DFT results

compound  case  theory  remark  ΔE$_{el}$ for the reaction [eV]  Δ$_r$G at 200 °C, p$_i$ = 1 bar for every gas [eV]  Δ$_r$G at 300 °C, p$_i$ = 1 bar for every gas [eV]  Δ$_r$G at 400 °C, p$_i$ = 1 bar for every gas [eV]
the reaction Ir(acac)(CO)2(g) + 6 O2(g) → Ir(s) + 7 CO2(g) + 3/2 H2(g) + 2 H2O(g)  acac: acetylacetonate  r²SCAN+rVV10//rev-vdW-DF2  this method missed its lab check, putting depositions too far uphill  -24.54  -26.59  -26.98  -27.38
reaction 13/6 TaSi2(s) + Ta(CH3O)5(g) → 5/2 SiO2(s) + 11/6 SiC(s) + 19/6 TaC(s) + 15/2 H2(g)  -  r²SCAN+rVV10//rev-vdW-DF2  this method missed its lab check, putting depositions too far uphill  -9.65  -13.92  -14.48  -15.05
reaction 2 Ni(Me-amd)2(g) + SiH2Cl2(g) → Ni2Si(s) + 3 HMe-amd(g) + CH3NCCH2(g) + HCN(g) + 2 HCl(g)  HMe-amd: N,N'-dimethylacetamidine, Me-amd: N,N'-dimethylacetamidinate  r²SCAN+rVV10//rev-vdW-DF2  this method missed its lab check, putting depositions too far uphill  1.20  -1.84  -2.43  -3.02
reaction 3 Al(CH3CH(CH2)CH3)3(g) + Ti(N(CH3)2)3Cp(g) → Al3Ti(s) + 9 CH3C(CH2)CH3(g) + 3 CH3NCH2(g) + 5/2 C2H4(g) + 7/2 H2(g)  -  rev-vdW-DF2  this method missed its lab check, putting depositions too far uphill  10.46  -1.23  -3.35  -5.47